compound	symmetry	system	theory	remark	result
Ru2Rh	C2/c	on the lattice of Ru2Ni	PBEsol	-	electron-phonon coupling constant λ 0.305; electrons' mean free path at 300 K 10.47 nm
CuAlSTe	I212121	-	r2SCAN	-	formation energy -0.64 eV per atom
Cd2ZrO4	Imma	on the lattice of Mg2ZrO4	HISS	-	calculated smallest direct gap 4.904 eV
InB5P6	R3	-	PET-OMat-S (machine-learned potential)	-	shear modulus (Hill average) 102.0 GPa; Young's modulus (Hill average) 241.3 GPa; elastic constant C11 267.3 GPa; elastic constant C12 75.04 GPa; elastic constant C13 36.18 GPa; elastic constant C33 311.4 GPa
Mg4Bi2AsPO12	Amm2	at 1.5 GPa	LDA	-	calculated smallest direct gap 3.495 eV
Cs2Cd3Zr2S8	P-1	-	LDA	doubtful: it includes the strain energy of another functional's geometry	formation energy -1.14 eV per atom
SnPtS3Se	Cm	-	r²SCAN+rVV10	-	lattice constant a 13.20 Å; lattice constant b 3.635 Å; lattice constant c 6.290 Å; density 6.077 g/cm³; mean distance to the nearest neighbour 2.451 Å; β of the conventional cell 117.7 °
NaAu	Fm-3m	-	GLLB-SC	-	calculated band gap 3.28 eV